Calculated properties

Calculations on V(AsO$_{3}$)(O$_{2}$) [Cc] with DFT (r2SCAN) yield a high-frequency dielectric constant of 3.70, a minimum optical phonon frequency at q = 0 of 46 cm-1 and a highest optical phonon frequency for q → 0 including the nonanalytic term of 984 cm-1. Calculations on CaCd$_{2}$Cl$_{6}$ [P$\bar{3}$1m] with DFT (r2SCAN) yield a high-frequency dielectric constant of 3.13, a minimum optical phonon frequency at q = 0 of 47 cm-1 and a highest optical phonon frequency for q → 0 including the nonanalytic term of 280 cm-1.